Q: What does rev-vdW-DF2 give for atomic O on the Si/Ti-terminated C54-TiSi2(131) surface (axes a < b < c, the most weakly bound atom of an adsorbed layer of 9.5 O atoms/nm² (7 per cell), with the others left on the surface, most stable site)?
A: The O z-coordinate relative to the top atoms of the clean slab (positive towards vacuum) is 1.30 Å, the nearest O–Si separation is 1.67 Å, the nearest O–Ti separation is 1.88 Å, the minimum separation between this O and the remaining O adatoms is 2.83 Å and the net Bader charge of O is -1.33 e.